crystal, system, method, remark, Sn character at the bottom of the conduction band [%], Ec(minority spin) − Ec(majority spin) [eV]
"Sn-doped InP (F-43m, 6.25% of In sites substituted, 1.2×10²¹ cm⁻³)", "periodic doping, neutral charge state, lattice vectors held at pristine r2SCAN+rVV10 values, SOC off", HSE06 on r2SCAN geometries, not checked against measurements, 6.9, 0.102